Calculations on a neutral Cu vacancy in La2PdCuGe2 (P-6m2) (24-atom cell) with r2SCAN yield a DOS within ~0.4 eV of EF of 0.555 states/eV per atom.

With r2SCAN+SOC, we obtain for Va_Nb⁰ (site 3 of 3) in hexagonal C1 N2 Nb3 (P6̄m2) (48-atom cell) a DOS within ~0.4 eV of EF of 0.344 states/eV per atom.

Calculations on Va_Pd⁰ (site 4 of 5) in tetragonal palladium gold antimonide Pd₁₂Au₃Sb (P4/mmm) (32-atom cell) with PBEsol yield a DOS within ~0.4 eV of EF of 1.075 states/eV per atom.

With PBEsol, we obtain for a neutral La vacancy (15-fold site) in Mg3La4 (P2/m) (28-atom cell) a DOS within ~0.4 eV of EF of 1.375 states/eV per atom.